[r2SCAN+rVV10] free-standing rhombohedral (R3) HfO2(111) slab with 5 cation layers, indexed on a 5.1 × 5.1 × 5.1 Å cell, at -1.5% biaxial strain, bare, faces named by its polarization as cut (remark: not checked against measurements): bulk in-plane stress parallel to the 7.03 Å cell axis at the film's strain (negative if compressive) = -6.24 GPa, in-plane stress perpendicular to the 7.03 Å cell edge in the bulk crystal at the same strain (tensile positive) = -6.24 GPa, absolute in-plane shear stress of the equally strained bulk along the 7.03 Å lattice vector = 0.01 GPa